[r2SCAN] alpha-quartz SiO2 (P3221), P on Si's site next to a vacancy of Si, net spin 2 μB at charge +1 and 1 μB at charge 0 (remark: one vibration describes it poorly; from an extrapolated curve; such barriers missed their lab check, and real ones can be far lower): height of the crossing point above the initial-state minimum in the configuration coordinate diagram, hole capture at q = 0 = 0.03 eV
[HISS] beta-silicon nitride (P6_3/m, no. 176), nearest-neighbor Mg(Si)–Si(N) pair, N sublattice position coordinated by 3 Si atoms, mean separation 1.74 Å, total spin magnetization 1 μB (charge state +2), 0 μB (charge state +1), metastable state of the +1 defect (remark: it has rearranged away from the named sites; a lower electronic state was found; such barriers missed their lab check, and real ones can be far lower): height of the crossing point above the initial-state minimum in the configuration coordinate diagram, hole capture at q = +1 = 2.19 eV, E_b (Marcus), hole capture, q = +1 = 1.93 eV
[HSE06] monoclinic zirconium dioxide, As(O) defect, O sublattice position coordinated by 3 Zr atoms, mean separation 2.09 Å, total spin magnetization 0 μB (charge state +1), 1 μB (charge state 0), metastable state of the +1 defect (remark: it has rearranged away from the named sites; one charge is never the lowest (negative U); the carrier changes its orbital on the way; the host also self-traps holes; such barriers missed their lab check, and real ones can be far lower): height of the crossing point above the initial-state minimum in the configuration coordinate diagram, hole capture at q = 0 = 1.70 eV, E_b (Marcus), hole capture, q = 0 = 0.73 eV
[DD-r2SCAN] gallium(III) nitride, nearest-neighbor Ca(Ga)–V(Ga) pair, total spin moment of 1 μB in the +1 charge state and 0 μB in the 0 charge state (remark: the same atoms are lower as another defect; the carrier changes its orbital on the way; such barriers missed their lab check, and real ones can be far lower): classical electron trapping barrier from configuration-coordinate potential energy curves, defect charge +1 before capture = 1.14 eV, Marcus barrier for electron capture in charge state +1 = 1.20 eV, E_b (Marcus), hole capture, q = 0 = 0.11 eV